RPBE gives a single Cl adatom on Ru(0001) (remark: not checked against measurements) a ΔE_ads from the free atom (negative = exothermic) of -3.426 eV.
ωB97M-V//PBE0-D3(BJ) predicts that the gas-phase reaction [ZnMe(OEt)]2 → 2 ZnMe(OEt) (remark: not checked against measurements) has an enthalpy change of dissociation at 298 K of 154.1 kJ/mol, a Gibbs free energy of reaction at 298 K and 1 bar of 99 kJ/mol, a Gibbs free energy of reaction at 500 K and 1 bar of 59 kJ/mol and a Gibbs free energy of reaction at 700 K and 1 bar of 19 kJ/mol.
BEEF-vdW on rev-vdW-DF2 geometries gives an ordered monolayer of the silanetriol C11H27NO3Si (O-H* + R-Si(OH)3 → O-Si(OH)2R* + H2O, R = 11-aminoundecyl) on α-cristobalite SiO₂(101) slab with a single-silanol surface coverage of 4.9 per nm² (grafting density 4.9 molecules/nm², 2 per simulation cell) (remark: not checked against measurements; the silanes aren't cross-linked) a grafting energy per molecule from the vapour onto the ungrafted surface (favourable when negative) of -1.14 eV.
r²SCAN gives polar Pca2₁ Hf₀.₅Zr₀.₅O₂ containing Cr on 18.8% of cation sites together with compensating O-site vacancies on 4.69% of O sites (0 GPa, Hf₁₃Zr₁₃Cr₆O₆₁ quasirandom supercell, single configuration, single domain, 1-axis on the long axis, 3-axis on the polarization vector as defined from cubic fluorite) (remark: not checked against measurements) an effective thin-film piezoelectric constant d33,f, clamped in plane, along c of -8.14 pm/V.
DD-PBE0 on HSE06 geometries predicts that a nearest-neighbor Ga_Si–v_Si pair in Si (charge 0, spin 1/2, about Cs symmetry, nucleus: Si with 4 Si at 2.35 to 2.36 Å, 3.83 Å from the atom with the most spin, mean of 2 alike) (remark: the isotropic part lacks core polarization) has an isotropic ²⁹Si hyperfine parameter A_iso of -25.3 MHz and a ²⁹Si anisotropic hyperfine parameter b (with A∥ = a + 2b) of -4.65 MHz.
PBEsol ΔSCF on r²SCAN+rVV10 geometries predicts that a Cl atom (bonded to Al) of intact adsorbed AlMeCl2 on clean Ir(111) (adsorption density 0.98 nm⁻²) (remark: not checked against measurements) has a core-level Cl 2p3/2 binding-energy shift (relative to Cl bonded to Al in gaseous AlMeCl2, after adding the adsorbate-free surface's work function) of -1.97 eV.
HSE06 on r²SCAN geometries gives a Ga atom (neighbours O at 1.84, 1.86, 1.86 and 1.87 Å; nearest metal Zn at 3.00 Å; 4.69 Å from the defect) at an O vacancy (charge +1; the missing O was bonded to 1 Ga and 2 Zn; nearest metals Zn at 1.5 Å, Zn at 1.8 Å, Ga at 2.9 Å, Zn at 3.0 Å and Zn at 3.5 Å) in amorphous gallium zinc oxide with an atomic Ga:Zn ratio of 1:5 (remark: a learned potential made the glass; it may ionize in a larger cell; this form is never the stable one in HSE06) a local s spin magnetization inside the PAW sphere of 0.009 electrons, an on-site p spin magnetisation within the PAW radius of 0.009 electrons and a net spin of d character in the atom's projector augmented-wave sphere of 0.001 electrons.
detailed balance with unit sticking on rev-vdW-DF2 predicts that the SiH₃Cl adsorbate on Mo(110) (remark: this method missed its lab check on binding energies; some starts fell apart, so it may be short-lived) has a base-10 logarithm of the desorption rate constant in s⁻¹ at 200 °C of -10.5, a base-10 logarithm of the desorption rate constant in s⁻¹ at 300 °C of -5.8 and a base-10 logarithm of the desorption rate constant in s⁻¹ at 400 °C of -2.6.